tetragonal lead titanium oxide, Cl<sub>i</sub> defect, using elemental reference phases for the atomic chemical potentials by hybrid DFT (HSE06) (remark: a lower state may be missing; the guest may have taken a host atom's site; not checked against measurements) => formation energy (charge +3, Fermi level at VBM) 1.80 eV
ordered Mg<sub>0.5</sub>Zn<sub>0.5</sub>Se (P-4m2), Co<sub>i</sub> defect, chemically ordered alloy, growth conditions giving the lowest formation energy, Δμ(Co) = 0 eV with respect to elemental Co by r²SCAN+rVV10 with HSE06 band edges (remark: a lower state may be missing; an unsure finite-size correction; not checked against measurements) => formation energy (charge +3, Fermi level at VBM) 0.02 eV